Simulation summary

Within MACE-MPA-0 (machine-learned potential), tetragonal NaAg2AsO4(100) (I-42m, #121) (4.9 Å thick layer) is found to have an E_surf of 0.6 J/m².

The (10-10) surface of BaZrO3 (R-3c) (6.8 Å film) was studied in DFT (PBEsol), where its E_surf equals 1.3 J/m².

rhombohedral Y3Sc2(11-20) (R-3m, #166) (3.4 Å thick layer) was studied in HSEsol (remark: doubtful: it includes the strain energy of another functional's geometry), where its E_surf equals 1.3 J/m².

cubic Sc2RuCo(110) (Fm-3m, #225) (4.4 Å thick layer) was studied in DFT (r2SCAN), where its E_surf equals 1.8 J/m².

rhombohedral Ca4Ag2ZnGa(11-20) (R-3m, #166) (10.3 Å thick layer) was studied in hybrid DFT (HSE06) (remark: doubtful: it includes the strain energy of another functional's geometry), where its E_surf equals 0.7 J/m².

Within SevenNet-l3i5 (machine-learned potential), rhombohedral Ba4SiGe(11-20) (R-3m, #166) (8.3 Å thick layer) is found to have an E_surf of 0.2 J/m².

cubic Sc2PtPd(110) (Fm-3m, #225) (11.5 Å thick layer) was studied in MS-PBEl (remark: doubtful: it includes the strain energy of another functional's geometry), where its E_surf equals 1.3 J/m².

Within DFT (PBEsol), hexagonal VCo3(0001) (P63/mmc, #194) (6.0 Å thick layer) (remark: doubtful) is found to have an E_surf of 3.0 J/m².

epsilon-iron monosilicide(001) (P213, #198) (4.4 Å thick layer) was studied in DFT (r2SCAN), where its E_surf equals 2.0 J/m².

Within DFT (r2SCAN), tetragonal Mo8Ru(110) (I4/mmm, #139) (13.2 Å thick layer) is found to have an E_surf of 3.1 J/m².

Within hybrid DFT (HSE06), monoclinic NiAuSn6(100) (C2/m, #12) (9.4 Å thick layer) (remark: doubtful: it includes the strain energy of another functional's geometry) is found to have an E_surf of 0.5 J/m².

Within PET-MAD-S 1.6 (machine-learned potential), the (101) surface of Ca4InSb (P4/mmm) (4.3 Å film) is found to have an E_surf of 0.5 J/m².